Al$_2$ZnAs$_4$ (space group C2/c) by DFT (r2SCAN) -> calculated density 4.26 g/cm³, cohesion energy 3.28 eV/atom
NaTl2Bi (space group Fm-3m) by DFT-PBEsol -> calculated density 9.16 g/cm³, total density of states (TDOS) at E$_F$ 0.10 per eV per atom
CuSi$_2$P$_3$ (space group Imm2) by DFT (r2SCAN) -> calculated density 3.30 g/cm³, decomposition energy ΔE$_d$ (compound minus competing phases) 5 meV per atom, cohesion energy 4.17 eV/atom
copper diphosphide (space group P2$_1$/c) by DFT (r2SCAN) -> calculated density 4.35 g/cm³, decomposition energy ΔE$_d$ (compound minus competing phases) -23 meV per atom, cohesion energy 3.72 eV/atom; vs experiment: density = 4.2 g/cm³
AsTeI (space group Pmn2$_1$) by r²SCAN+rVV10 -> calculated density 5.63 g/cm³, decomposition energy ΔE$_d$ (compound minus competing phases) 44 meV per atom, cohesion energy 2.42 eV/atom
HoN$_3$O$_9$ (space group P2$_1$/c) by r²SCAN+D4 -> calculated density 3.67 g/cm³, decomposition energy ΔE$_d$ (compound minus competing phases) -96 meV per atom
SrIn4 (space group I4/m) by DFT-PBEsol -> calculated density 6.62 g/cm³, total density of states (TDOS) at E$_F$ 0.39 per eV per atom
sodium hydroxide (space group Cmcm) by DFT (r2SCAN) -> calculated density 2.32 g/cm³, decomposition energy ΔE$_d$ (compound minus competing phases) -140 meV per atom; vs experiment: density = 2.03 g/cm³
TcTi$_2$B$_2$ (space group P4/mbm) by DFT (r2SCAN) -> calculated density 6.46 g/cm³, decomposition energy ΔE$_d$ (compound minus competing phases) -37 meV per atom, cohesion energy 6.52 eV/atom, total density of states (TDOS) at E$_F$ 0.22 per eV per atom
Co$_3$Si (space group Fm$\bar{3}$m) by DFT (r2SCAN) -> calculated density 7.99 g/cm³, decomposition energy ΔE$_d$ (compound minus competing phases) -1 meV per atom, cohesion energy 4.95 eV/atom, total density of states (TDOS) at E$_F$ 0.70 per eV per atom
AlBePdLi (space group F$\bar{4}$3m) by DFT-PBE -> calculated density 4.90 g/cm³, decomposition energy ΔE$_d$ (compound minus competing phases) 83 meV per atom, cohesion energy 3.56 eV/atom, total density of states (TDOS) at E$_F$ 0.30 per eV per atom
TiSi2-type titanium digermanide by DFT (r2SCAN) -> calculated density 6.76 g/cm³, cohesion energy 4.53 eV/atom, total density of states (TDOS) at E$_F$ 0.349 per eV per atom; vs experiment: density = 6.69 g/cm³ (TiSi2 type, X-ray)